compound & case & theory & remark & result \\
\hline
wurtzite AlN co-doped with Mg (16.7% of cation sites) and Ti (16.7% of cation sites) & (0001) epitaxial film, +1% biaxial strain, alloy modeled by one Al$_{32}$Mg$_8$Ti$_8$N$_{48}$ SQS & DFT (PBEsol) & not checked against measurements & unit-cell parameter a 3.225 angstrom; c 4.952 angstrom \\
gas-phase dissociative ionization e⁻ + AlMeCl → AlMe + Cl⁺ + 2 e⁻ & - & PBE0-D3(BJ)//ωB97X-D3(BJ) & not checked against measurements & minimum energy thermochemically required for the reaction at 0 K 16.71 eV \\